Computed values

compound, symmetry, case, theory, remark, result
rhombohedral SbBN₂, R3, -, r²SCAN+D3(BJ), doubtful, me* 1.53 m_0
tetragonal YOCl, P4/nmm, "+3% biaxial strain in the (001) plane, other dimensions held", rev-vdW-DF2, -, me* 0.89 m_0
Mn2AuIn, P4/mmm, -1% biaxial strain in the (110) plane, PBE, -, theoretical Eg 0.0 eV
rhombohedral lithium bismuthate (LiBiO₃), R3̄c, -, PBEsol, doubtful: it includes the strain energy of another functional's geometry, formation energy from the elements -1.2 eV/atom
rhombohedral MgCdS₂, R3̄m, under biaxial strain of -1.5% in the (0001) plane, PBE, -, me* 0.29 m_0
rock-salt holmium monoarsenide, -, under biaxial strain of +1.5% in the (110) plane, revTPSS, not the ground state, net magnetization 2.0 Bohr magnetons per atom
CuTiO2, R3m, -, r²SCAN, -, formation energy from the elements -1.9 eV/atom
cubic Cs₂NaAlCl₆, Fm3̄m, -, PBEsol, doubtful, hole effective mass mh* harmonically averaged over directions 1.613 m_0